Compound	Space group	Method	Result	experimental value
MgSe (magnesium selenide)	Pm-3n	HSE06 hybrid DFT	computed min. direct gap 3.37 eV; computed band gap with SOC 3.33 eV	MgSe (zinc blende, F-43m): band gap = 4.05 eV (300 K); MgSe (zincblende, F-43m): band gap = 4.0 eV
PbInCl3	R-3	r2SCAN+rVV10 shifted to the HSE06 gap	refractive index in the long-wavelength limit 2.16; high-frequency dielectric constant 4.65; index of refraction n for 589 nm light 2.28; zero-frequency electronic birefringence Δn(0) 0.089; birefringence (λ = 589 nm) 0.151; V_d 12	-
Mg4Ga5Sn	P4/mmm	r2SCAN meta-GGA	product of resistivity and electron mean free path along the least favourable axis 11.8 ×10⁻¹⁶ Ω m²	-
Sc2Mg3Zn3	Pm	r2SCAN meta-GGA	absorptive part of the interband relative permittivity at 0.5 eV 73; absorptive part of the interband relative permittivity at 0.75 eV 44; absorptive part of the interband relative permittivity at 1 eV 34; absorptive part of the interband relative permittivity at 1.25 eV 28; absorptive part of the interband relative permittivity at 1.5 eV 23; absorptive part of the interband relative permittivity at 2 eV 16	-
PtGa2Al8	C2/m	r2SCAN meta-GGA	d_NN(Pt–Al) 2.48 Å; nearest-neighbour spacing d(Al–Al) 2.63 Å; d_NN(Ga–Al) 2.64 Å	-
Mg2SeS	I-42d	r2SCAN meta-GGA	shear modulus of elasticity 19.4 GPa; E 51.9 GPa; lateral contraction ratio ν 0.34; mass density 2.71 g/cc; bulk modulus under hydrostatic loading 54.6 GPa; universal anisotropy factor A_U 1.3	-
Lu3BC3	Cmcm	r2SCAN meta-GGA	unscreened Drude plasma energy 2.08 eV; energy of the lowest plasmon mode 17.24 eV; solar absorptance α_s (opaque) 65 %; daylight transmission at 10 nm thickness 46 %; width of the hyperbolic region 0.00 eV; avg. Im ε_inter for λ from 800 to 2500 nm 7.7	-
Y4U2O11	C2	r2SCAN+U	formation energy relative to the convex hull 46 meV atom⁻¹; mass density 7.22 g/cc	-
C12H10CuN4O4	P21/c	r2SCAN+rVV10	mean net atomic charge of Cu from Bader analysis 1.17 e; mean net atomic charge of C from Bader analysis 0.03 e; mean net atomic charge of O from Bader analysis -0.63 e; mean net atomic charge of N from Bader analysis 0.02 e; mean net atomic charge of H from Bader analysis 0.09 e	-
AgSc5Se8	F-43m	r2SCAN+rVV10	formation energy from the elements -1.72 eV atom⁻¹	-
Cs4MnS4	P42/nmc	r2SCAN+rVV10	formation energy relative to the convex hull 56 meV atom⁻¹; cohesive energy of the solid 3.32 eV atom⁻¹; mass density 3.73 g/cc	-
Sc6O5N	C2/m	r2SCAN meta-GGA	plasma frequency 5.17 eV; rms electron group velocity at E_F 5.88 ×10⁵ m/s; electrical resistivity times electron MFP 11.3 ×10⁻¹⁶ Ω m²; lowest free-carrier plasma energy 4.55 eV; plasma frequency along the direction where it is highest 5.62 eV; resistivity scaling figure of merit ρλ for the best axis 9.90 ×10⁻¹⁶ Ω m²	-